First-principles data

At the HISS level, the vacancy–vacancy complex (Va_C–Va_C) in 4H-carborundum [P63mc] (on the hexagonal site of C and the quasi-cubic site of C, net spin 1 μB at charge +3 and 0 μB at charge +2) (remark: the pair isn't bound at some charges; one vibration describes it poorly; such barriers missed their lab check, and real ones can be far lower) shows a classical capture barrier from the configuration-coordinate curves (hole capture at charge +2) of 0.00 eV and a Marcus capture barrier (hole capture at charge +2) of 0.00 eV.

At the r2SCAN meta-GGA level, As on Ga's site in wurtzite GaN [P63mc] (net spin 1 μB at charge +1 and 0 μB at charge 0) (remark: one charge is never the lowest (negative U); one vibration describes it poorly; such barriers missed their lab check, and real ones can be far lower) shows a classical capture barrier from the configuration-coordinate curves (electron capture at charge +1) of 0.07 eV.

According to DD-r2SCAN, a substitutional Mg dopant in elemental silicon-I (net spin 1 μB at charge -1 and 0 μB at charge -2) (remark: the carrier changes its orbital on the way; such barriers missed their lab check, and real ones can be far lower) has a classical capture barrier from the configuration-coordinate curves (electron capture at charge -1) of 0.08 eV, a Marcus capture barrier (electron capture at charge -1) of 0.09 eV and a Marcus capture barrier (hole capture at charge -2) of 0.73 eV.

At the HSE06 hybrid DFT level, W incorporated on the Ga sublattice in monoclinic gallia (on the Ga site with 6 O neighbours at a mean 2.00 Å, net spin 0 μB at charge +3 and 1 μB at charge +2) (remark: the host also self-traps holes; such barriers missed their lab check, and real ones can be far lower) shows a classical capture barrier from the configuration-coordinate curves (hole capture at charge +2) of 0.18 eV and a Marcus capture barrier (hole capture at charge +2) of 0.16 eV.

According to HISS, Se incorporated on the O sublattice in m-hafnium dioxide (on the O site with 3 Hf neighbours at a mean 2.08 Å, net spin 0 μB at charge 0 and 1 μB at charge -1) (remark: such barriers missed their lab check, and real ones can be far lower) has a classical capture barrier from the configuration-coordinate curves (electron capture at charge 0) of 0.08 eV.

At the HISS level, an interstitial F atom in indium gallium zinc oxide [P2/m] (with its cations ordered, net spin 2 μB at charge +1 and 1 μB at charge 0, in a metastable form at charge 0) (remark: the same atoms are lower as another defect; from an extrapolated curve; such barriers missed their lab check, and real ones can be far lower) shows a classical capture barrier from the configuration-coordinate curves (electron capture at charge +1) of 0.72 eV, a Marcus capture barrier (electron capture at charge +1) of 0.50 eV, a classical capture barrier from the configuration-coordinate curves (hole capture at charge 0) of 0.05 eV and a Marcus capture barrier (hole capture at charge 0) of 0.05 eV.

According to HSE06 hybrid DFT, P incorporated on the O sublattice in alpha-aluminium oxide [R-3c] (net spin 0 μB at charge +1 and 1 μB at charge 0) (remark: a lower electronic state was found; such barriers missed their lab check, and real ones can be far lower) has a classical capture barrier from the configuration-coordinate curves (electron capture at charge +1) of 0.33 eV and a Marcus capture barrier (electron capture at charge +1) of 0.35 eV.

At the HSE06 hybrid DFT level, Re on Si's site in zinc-blende SiGe [F-43m] (an ordered alloy, net spin 2 μB at charge +1 and 1 μB at charge 0) (remark: such barriers missed their lab check, and real ones can be far lower) shows a classical capture barrier from the configuration-coordinate curves (hole capture at charge 0) of 0.00 eV and a Marcus capture barrier (hole capture at charge 0) of 0.00 eV.

According to r2SCAN meta-GGA, a vacant N site in beta-trisilicon tetranitride (on the N site with 3 Si neighbours at a mean 1.73 Å, net spin 0 μB at charge +1 and 1 μB at charge 0) (remark: the carrier changes its orbital on the way; from an extrapolated curve; such barriers missed their lab check, and real ones can be far lower) has a classical capture barrier from the configuration-coordinate curves (electron capture at charge +1) of 0.61 eV.

At the DD-r2SCAN level, Ir incorporated on the In sublattice in zinc blende indium monophosphide (net spin 2 μB at charge 0 and 3 μB at charge -1) (remark: the spin is unsure; such barriers missed their lab check, and real ones can be far lower) shows a classical capture barrier from the configuration-coordinate curves (electron capture at charge 0) of 0.10 eV, a Marcus capture barrier (electron capture at charge 0) of 0.10 eV and a Marcus capture barrier (hole capture at charge -1) of 1.20 eV.

At the HISS level, Re on Si's site in alpha-quartz SiO2 [P3221] (net spin 4 μB at charge -1 and 3 μB at charge -2, in a metastable form at charge -2) (remark: the spin is unsure; a lower electronic state was found; one vibration describes it poorly; such barriers missed their lab check, and real ones can be far lower) shows a classical capture barrier from the configuration-coordinate curves (electron capture at charge -1) of 0.08 eV.

According to HSE06 hybrid DFT, Te incorporated on the O sublattice in monoclinic zirconium oxide [P21/c] (on the O site with 4 Zr neighbours at a mean 2.21 Å, net spin 1 μB at charge +5 and 0 μB at charge +4, in a metastable form at charge +4) (remark: it has rearranged away from the named sites; one charge is never the lowest (negative U); an unsure charge correction; the host also self-traps holes; such barriers missed their lab check, and real ones can be far lower) has a classical capture barrier from the configuration-coordinate curves (hole capture at charge +4) of 0.07 eV and a Marcus capture barrier (hole capture at charge +4) of 0.05 eV.

According to HISS, a vacancy of Zr in HfZrO4 [Pc] (net spin 1 μB at charge -1 and 0 μB at charge -2) (remark: such barriers missed their lab check, and real ones can be far lower) has a classical capture barrier from the configuration-coordinate curves (electron capture at charge -1) of 1.00 eV and a Marcus capture barrier (electron capture at charge -1) of 0.88 eV.